DFT results

When CsBaSb (P4/nmm, tetragonal) is calculated with optB88-vdW, the CBM effective mass is 0.24 m_e.
When Ba4RhAsBrCl (P2/m) is calculated with PBEsol0, the calculated lowest direct bandgap is 2.064 eV.
We ran r²SCAN on VPd3Se4 (P-43m, cubic) and found that its average DOS within approximately ±0.2 eV of the Fermi level is 1.042 states/eV per atom, its C11 is 51.91 GPa, its C12 is 25.68 GPa and its C44 is -7.12 GPa.
We ran rMS-RPBEl on trirutile-type magnesium tantalate (-0.8% strain applied along the [110] axis) and found that its total energy per atom referenced to zero strain is 0.910 meV per atom and its σ (uniaxial, tension positive) is -2.774 GPa.
When CsGaGeSeS3 (P1, triclinic) is calculated with PET-OMat-S+D3(BJ) (machine-learned potential), the volume is 29.3 Å3/atom.
When Sn2OBr2 (C2/m, monoclinic) is calculated with mBEEF (remark: doubtful: it includes the strain energy of another functional's geometry), the enthalpy of formation is -1.05 eV/atom.
When Y2Au2Zn (Cmmm, orthorhombic) is calculated with r²SCAN, the ρ_calc is 9.425 g/cc, the mean nearest-neighbour (NN) spacing is 2.782 Å, the cell parameter a is 4.429 Å, the b-axis length is 14.13 Å, the c is 3.586 Å and the ⟨d⟩ from the Zn site to its 2 NNs is 2.653 Å.
We ran PBEsol on Si3C (P3m1, trigonal) (at 9 GPa) and found that its volume is 12.6 Å3/atom.
We ran r²SCAN on Sr6SnGeNF (F-43m) and found that its lowest ω_opt(Γ) (< 0 if imaginary) is -38.12 1/cm.
When BaSr2Cu (P4mm, tetragonal) is calculated with r²SCAN, the ρ × λ parallel to the c axis is 25.87 10⁻¹⁶ Ω m².
We ran WC on IrRh4Al5 (P4/m, tetragonal) and found that its calculated bandgap is 0.00 eV.
We ran MACE-MPA-0 (machine-learned potential) on TiFe4Pd (F-43m) (on the lattice of ZrFe4Pd) (remark: without LO-TO splitting) and found that its maximum zone-center phonon frequency (no LO-TO splitting) is 252 1/cm.
We ran r²SCAN on TiNbAl4 (Amm2, orthorhombic) and found that its ρ_calc is 4.339 g/cc, its mean nearest-neighbour (NN) spacing is 2.713 Å, its cell parameter a is 3.968 Å, its b-axis length is 3.920 Å, its c is 12.24 Å and its ⟨d⟩ from the Nb site to its 12 NNs is 2.845 Å.
We ran r²SCAN on Cu2ZnTiS4 (I-42m) and found that its volume is 18.8 Å3/atom.
We ran r²SCAN on Be2SSe (I-42d, tetragonal) (at 10 GPa) and found that its calculated bandgap is 3.06 eV.
When InGaAl2Sb2As2 (Cm) (+1.2% uniaxial strain along [010]) is calculated with PBEsol, the total energy per atom referenced to zero strain is 0.938 meV per atom and the σ (uniaxial, tension positive) is 0.923 GPa.